The reaction Cu* + CNCH3(g) → Cu(CNCH3)* at a top Cu atom (originally bonded to 4 Cl) on CuCl2(001) (1.67 nm² cell) was studied in RPBE//r2SCAN+rVV10 (remark: not checked against measurements; a lower magnetic state may exist; a structure isn't fully relaxed; another spin state is close in energy; includes a change of distant moments; its electronic state is in doubt), where its reaction energy of the ligand's uptake equals -0.54 eV.

Within transition-state theory on PBEsol with r2SCAN+rVV10's prefactor, a single Al adatom on Si(100)-(2×1), with one OH and one H on each dimer, and every OH on the same side of the row (remark: the same calculation in r2SCAN+rVV10 missed its lab check on barriers; the adatom is only metastable, as it can react with the surface; the search for paths was incomplete) is found to have a rate per path of hopping in the second easiest direction (25 °C) of 0.14 s⁻¹, a rate per path of hopping in the second easiest direction (100 °C) of 84 s⁻¹, a rate per path of hopping in the second easiest direction (250 °C) of 130000 s⁻¹ and a rate per path of hopping in the second easiest direction (400 °C) of 7.6e+06 s⁻¹.

a slab model of the orthorhombic Pca21 ZrO2 (010) surface (free-standing, 6 cation layers) (P ∥ c, 4 H2O(ads) per face, 27 Å² cell) was studied in PBEsol on r2SCAN+rVV10 geometries (remark: the same calculation in r2SCAN+rVV10 missed its lab check; the bare film is only metastable), where its energy change from the bare film (per H2O taken up, negative if favorable) equals -1.163 eV.

An Os dopant on a Ga site in zinc-blende gallium phosphide in F-43m (total magnetic moment 0 μB for q = +1 and 1 μB for q = 0) was studied in hybrid DFT (HSE06) (remark: such barriers missed their lab check, and real ones can be far lower), where its Marcus capture barrier (electron capture at charge +1) equals 1.50 eV, its classical capture barrier from the configuration-coordinate curves (hole capture at charge 0) equals 0.99 eV and its Marcus capture barrier (hole capture at charge 0) equals 0.77 eV.

Within r2SCAN+rVV10, NH2 on the pristine SrO-terminated (001) surface of tetragonal SrTiO3 (coverage 0.83 × 10¹⁴ cm⁻², molecular state) (remark: not checked against measurements; the real surface's reconstruction is left out) is found to have an adsorption energy (negative if bound) of -0.71 eV.

Within optB86b-vdW on r2SCAN geometries, Bi migration by the vacancy mechanism in WSi2 in I4/mmm (on Si's site, paired with a vacancy of Si) (remark: the same calculation in r2SCAN missed its lab check; may not be converged with the cell's size) is found to have an activation energy of diffusion at a fixed vacancy concentration of -0.15 eV.

Within DD-PBE0 on HSE06 geometries, Ir on C's site in C in Fd-3m (charge 0, spin 1/2, about C3v symmetry, nucleus: C with 3 C at 1.50 Å and 1 Ir at 1.84 Å, 1.84 Å from the atom with the most spin) is found to have an isotropic ¹³C hyperfine coupling a of 44.1 MHz, an axial ¹³C hyperfine coupling b (A∥ = a + 2b) of 33.4 MHz and a net spin on the atom (in its Voronoi cell) of 0.261 electrons.

CoCp2 adsorbed on bare GaAs(110) (coverage 0.74 × 10¹⁴ cm⁻², molecular state) was studied in HSE06-D3//r2SCAN+rVV10 (remark: the same calculation in r2SCAN+rVV10 missed its lab check), where its adsorption energy (negative if bound) equals -1.05 eV.